Calculated properties

thermal ALD of Cu on Cu(111) from Cu(hfac)2, then N2O, doses: 10 Pa for 2 s then 100 Pa for 10 s, with 5 s purges, hfac: hexafluoroacetylacetonate by a mean-field microkinetic model on RPBE//rev-vdW-DF2 (worse than guessing on published processes) (remark: this model missed its lab check; the precursor already loosens a ligand as it lands; the model has no sink for the precursor's carbon, so any that stays limits growth; saturation is unsure, as dense layers rebuild the surface; no growth of Cu; that may be false, as this functional puts deposition too far uphill) -> net Cu growth per cycle (100 °C) 0.00 atoms/nm², net Cu growth per cycle (200 °C) 0.00 atoms/nm², net Cu growth per cycle (300 °C) 0.00 atoms/nm², net Cu growth per cycle (400 °C) 0.00 atoms/nm²